{"compound": "α-GaN", "system": "pair made of Zn at the Ga position and In at the Ga position (ZnGa–InGa), charge 0, spin 1/2, about Cs symmetry, nucleus: In with 4 N at 2.10 to 2.12 Å, part of the defect, 5.0 Å from the atom with the most spin", "method": "HSE06 hybrid DFT", "NQCC of ¹¹⁵In [MHz]": 51.7, "asymmetry parameter of the electric-field-gradient (EFG) tensor": 0.77, "net spin within the atom's Voronoi cell [electrons]": 0.003, "Ns↑ − Ns↓ in the atom's PAW sphere [electrons]": -0.003, "Np↑ − Np↓ in the atom's PAW sphere [electrons]": 0.005, "atomic d spin population ρd (PAW sphere) [electrons]": 0.005}
{"compound": "a regular Ge-Ge bond with added 2 H near the interface of GeO2 on Ge(001)", "system": "1.1 Å into the Ge from interface 1", "method": "HISS", "remark": "one site in one model; the passivant doesn't stay bonded at the defect; its depth differs with its charge; not checked against measurements", "binding energy of 2 H atoms with respect to free atoms, positive for bound, Fermi level at the Ge valence-band edge [eV]": 4.63}
{"compound": "amorphous In-Ga-Zn-O (In:Ga:Zn = 10:1:1)", "system": "O atom (bonded to 2 In, 1 Ga and 1 Zn; to 3 In and 1 Ga without the defect; 3.86 Å from the defect) at interstitial H (charge -1; as a hydroxyl; nearest metals Zn at 2.5 Å, In at 2.6 Å, In at 2.8 Å, In at 2.9 Å and In at 3.3 Å)", "method": "r2SCAN meta-GGA", "remark": "such values missed their lab check; a learned potential made the glass; it may ionize in a larger cell; metals trap two of the electrons, and in HSE06 such forms are almost never as stable as charge +1", "oxygen-17 quadrupolar coupling C_Q [MHz]": 3.66, "EFG tensor asymmetry": 0.89}
{"compound": "regular Si-Si bond with added H and OH near the interface of SiO2 on Si0.75Ge0.25(001) strained to Si", "system": "in the Si0.75Ge0.25, 1.6 Å away from interface 1", "method": "HSE06 hybrid DFT", "remark": "one site in one model; its depth differs with its charge; this method missed its lab check", "A_iso(73Ge) of the atom with the highest spin population, q = +1 [MHz]": -129.4}
{"compound": "α-quartz SiO2", "space_group": "P3221", "system": "pair made of a Na interstitial defect and Al at the Si position (Na_i–Al_Si), charge -1, spin 1/2, about C1 symmetry, nucleus: O with 2 Si at 1.59 to 1.71 Å, 1.71 Å from the atom with the most spin", "method": "HSE06 hybrid DFT", "remark": "this charge is never the stable one", "Np↑ − Np↓ in the atom's PAW sphere [electrons]": 0.066}
{"compound": "monoclinic HfO2", "space_group": "P21/c", "system": "pair made of a N interstitial defect and Ti at the Hf position (N_i–Ti_Hf), total magnetic moment 1 μB for q = +2 and 0 μB for q = +1", "method": "DD-r2SCAN", "remark": "a lower electronic state was found; such values missed their lab check", "emission linewidth at 0 K for electron capture by the +2 charge state [eV]": 0.44}
{"compound": "Ge(110) with a monolayer of F (one on each outermost Ge atom)", "system": "etch step (*Ge)GeF3 + HF(g) → *GeH + GeF4(g) (HF breaking the last Ge-Ge back bond; once the site has reacted with 2 F2), simulation box with 1.36 nm² in-plane area", "method": "HSE06-D3(BJ)//r2SCAN+rVV10", "remark": "r2SCAN+rVV10 missed its lab check on barriers", "E_act (adsorbed reactants → TS) [eV]": 2.23, "transition-state energy relative to the separated reactants [eV]": 2.03}
{"compound": "Si2Cl6 adsorbed on Si-terminated tetragonal MoSi2(112) precovered with 3.0 (Cp) per nm²", "system": "slab area 1.65 × 10⁻¹⁴ cm² per cell", "method": "RPBE//rev-vdW-DF2", "remark": "the same calculation in rev-vdW-DF2 missed its lab check on clean surfaces; the search may have missed a lower arrangement of the layer", "adsorption energy ΔE_ads (exothermic negative) [eV]": 0.43}
{"compound": "NiSi", "space_group": "Pnma", "system": "vanadium interstitial defect", "method": "RPBE on r2SCAN geometries", "remark": "not checked against measurements; it pushes an atom of Ni off its site", "E_sol(V) vs. bulk V [eV]": 1.64}
{"compound": "the aqueous cleavage of the Si-C bond of Si(OH)2-CH2 in the ring Si(OH)2CH2(SiH2CH2) (a cluster model of SiC or SiCO) by acid hydrolysis with H3O⁺", "system": "3 further explicit waters, etchant at 1 mol/L, direct path with no adduct", "method": "PBE0-D3(BJ)/SMD//B3LYP-D4", "remark": "this method missed its lab check; the change with temperature is unreliable; probably too high, as the hydronium must stay beside the bond", "log₁₀(k_TST/s⁻¹) per bond (80 °C, [etchant] = 1 M)": -4.6, "log₁₀(k_TST/s⁻¹) per bond (160 °C, [etchant] = 1 M)": -3.2}
{"compound": "clean m-ZrO2(-111)", "system": "F atom (bonded to Si, and to Zr of the surface; F-Si 1.80 Å, F-surface Zr 2.22 Å) of intact adsorbed SiF4, surface coverage 0.75 nm⁻²", "method": "r2SCAN+rVV10", "remark": "at best metastable, as a reacted form is lower", "vertical distance above the highest heavy atom of the adsorbate-free surface [angstrom]": 1.2}
{"compound": "Al3O3N (amorphous)", "system": "reaction Al-O + H2 → Al-H + H-O of one molecule with one Al-O bond, a single 1.76 Å bond taken as typical, Al under attack has 2 Al–O and 2 Al–N bonds, leaving O bridges 3 Al with angles of 93° and 137° to the attacked bond", "method": "r2SCAN+rVV10", "remark": "this method missed its lab check on reaction energies; a learned potential made the glass; other bonds change too; the search is unsure in glasses with a metal; the attacked bond doesn't fully break", "Gibbs energy of reaction ΔrG (25 °C, all partial pressures 1 bar) [eV]": 2.69, "Gibbs energy of reaction ΔrG (400 °C, all partial pressures 1 bar) [eV]": 3.19, "Gibbs energy of reaction ΔrG (900 °C, all partial pressures 1 bar) [eV]": 3.86}
{"compound": "amorphous In-Ga-Zn-O (In:Ga:Zn = 2:1:3)", "system": "In atom (bonded to 6 O; to 5 O without the defect; 3.81 Å from the defect) at an O vacancy with one H 3.6 Å away (charge -1; as H on metal; the missing O was bonded to 1 In, 2 Ga and 1 Zn; the metals nearest to the vacant site are Ga at 1.3 Å, In at 1.7 Å, Zn at 2.7 Å, Ga at 3.1 Å and Zn at 3.3 Å)", "method": "r2SCAN meta-GGA", "remark": "not checked against measurements; a learned potential made the glass; metals trap two of the electrons, and in HSE06 such forms are almost never as stable as charge +1; without the cell's charged background, about 0.2 eV higher per unit of positive charge; with the core hole its sign may differ", "initial-state In 1s core-level binding energy shift relative to the In average in the defect-free film [eV]": 0.09, "initial-state In 1s core-level binding energy shift relative to the same atom in the defect-free structure [eV]": -0.23}
{"compound": "Ni(iPr-amd)2* → Ni(CH3CH(CH3)NC(CH3)NC(CH3)CH3)(iPr-amd)* + H* on Al/Ni-terminated NiAl(110) at a CH3 precoverage of 7.3 nm⁻²", "system": "1.64 nm² cell, iPr-amd: N,N'-diisopropylacetamidinate", "method": "optB88-vdW//rev-vdW-DF2", "remark": "the same calculation in rev-vdW-DF2 missed its lab check on clean surfaces' barriers; it binds differently on the clean surface", "ΔETS relative to the clean surface (gas-phase reference for both) [eV]": 1.01}
{"compound": "amorphous In-Zn-O with In:Zn = 5:1", "system": "In atom (bonded to 6 O; 3.86 Å from the defect) at an O vacancy holding one H (charge -1; as H on metal; the missing O was bonded to 3 In; nearest metals In at 1.8 Å, In at 2.1 Å, In at 2.4 Å, In at 3.4 Å and In at 3.6 Å)", "method": "HSE06 on r2SCAN geometries", "remark": "such values missed their lab check, which had only other elements; a learned potential made the glass; it may ionize in a larger cell; metals trap two of the electrons, and in HSE06 such forms are almost never as stable as charge +1", "¹¹⁵In C_Q [MHz]": 251}
{"compound": "bare Si(100), with buckled dimers (p(2×2))", "system": "surface Si atom (bonded to 3 Si, and to Hf of the adsorbate; 0.1 Å below the adsorbate-free surface's top heavy atom; one of 2 alike) beside intact adsorbed Hf(NEtMe)4, coverage 0.42 per nm²", "method": "PBEsol ΔSCF on r2SCAN+rVV10 geometries", "remark": "its lab check passed, but had no case like this", "Si 2p3/2 core-level binding energy (CLBE, from the surface's pre-adsorption vacuum level, aligned to one measured peak) [eV]": 103.65, "ΔEB(Si 2p3/2) relative to the substrate line [eV]": -0.69}
{"compound": "pristine TiN (100) facet", "system": "C atom (in C4H10N; bonded to 3 H and C; one of 2 alike) of the adsorbed product of the step SiH2(NEt2)2 → SiH2(NEt2)* + NEt2*, surface coverage 0.86 nm⁻²", "method": "r2SCAN+rVV10", "remark": "the program warned about the relaxation's electronic state; the product may have lower forms", "C–H bond length [angstrom]": 1.09, "bond length d(C-C) [angstrom]": 1.53, "vertical distance above the highest heavy atom of the adsorbate-free surface [angstrom]": 3.5}
{"compound": "La2O3 (amorphous)", "system": "reaction La-O + H2 → La-H + H-O of one molecule with one La-O bond, breaking one 2.39 Å bond picked so that both TS and product lie low in energy, where the target La has 6 bonds to O and the outgoing O has 3 to La, the breaking one meeting the others at 105° and 106°", "method": "rev-vdW-DF2 on r2SCAN+rVV10 geometries", "remark": "barely checked against measurements; a learned potential made the glass; probably about 0.2 eV too low, to judge by coupled cluster on molecules; the search is unsure in glasses with a metal; the attacked bond doesn't fully break", "E(TS) − E(free molecule) − E(empty glass) [eV]": 0.27, "energy barrier relative to the most stable pre-reaction complex at the bond [eV]": 0.13}
{"compound": "β-Ga2O3", "system": "Re at the Ga position (ReGa), 6-fold O-coordinated Ga site, mean distance 2.00 Å, total magnetic moment 2 μB for q = +2 and 3 μB for q = +1", "method": "r2SCAN meta-GGA", "remark": "such energies were too low in their lab check", "vertical emission energy for radiative electron capture at charge state +2 [eV]": 0.96, "vertical photoionisation energy for electron release from charge state +1 [eV]": 2.76}
{"compound": "atomic N adsorbed on hydroxylated α-Al2O3(1-102), with 4.1 terminal OH and 4.1 bridging OH per nm²", "system": "coverage 0.82 per nm², reacted: NH (with H from the surface, on Al and O)", "method": "rev-vdW-DF2//r2SCAN+rVV10", "remark": "not checked against measurements; other products may be lower", "adsorption energy with surface reaction, referenced to the gas-phase molecule (exothermic negative) [eV]": -2.71}
{"compound": "Si at the Σ13 (431)[-111] symmetric tilt grain boundary in bcc W", "system": "one solute atom per 1.02 nm²", "method": "r2SCAN meta-GGA", "remark": "not checked against measurements", "solute segregation energy at the fracture surface, lowest-energy site of both surfaces, relative to a substitutional site in bulk W (negative means attraction to the surface) [eV]": -2.26}
{"compound": "anatase TiO2", "system": "Bi at the Ti position (BiTi), charge 0, spin 1/2, about D2d symmetry, nucleus: O with 3 Ti at 1.93 to 1.95 Å, 4.83 Å from the atom with the most spin, mean of 4 alike", "method": "r2SCAN on HSE06 geometries", "remark": "this charge is never the stable one", "¹⁷O NQCC [MHz]": -1.28, "net spin within the atom's Voronoi cell [electrons]": 0.007}
{"compound": "wurtzite AlN", "space_group": "P63mc", "system": "Ga on Al's site next to Mg on Al's site, charge -1", "method": "r2SCAN meta-GGA", "q_Bader(N) for one atom 1.2 Å from the defect center [e]": -2.17, "q_Bader(N) for one atom 2.1 Å from the defect center [e]": -2.22, "N Bader charge averaged over 2 atoms located 2.6 Å from the center of the defect [e]": -2.39, "Al Bader charge averaged over 4 atoms located 2.7 Å from the center of the defect [e]": 2.41, "N Bader charge averaged over 2 atoms located 3.1 Å from the center of the defect [e]": -2.22, "q_Bader(N) for one atom 3.4 Å from the defect center [e]": -2.39}
{"compound": "bare Ir(111) surface", "system": "C atom (bonded to N and 3 C) of intact adsorbed tBuNH2, surface coverage 0.98 nm⁻²", "method": "r2SCAN ΔSCF on r2SCAN+rVV10 geometries", "remark": "not checked against measurements", "core-level C 1s binding-energy shift (relative to C bonded to N and 3 C in gaseous tBuNH2, after adding the adsorbate-free surface's work function) [eV]": 0.19, "initial-state part of the C 1s shift (relative to C bonded to N and 3 C in gaseous tBuNH2, after adding the adsorbate-free surface's work function) [eV]": 2.19, "final-state (screening) part of the C 1s shift (relative to C bonded to N and 3 C in gaseous tBuNH2, after adding the adsorbate-free surface's work function) [eV]": -2.00}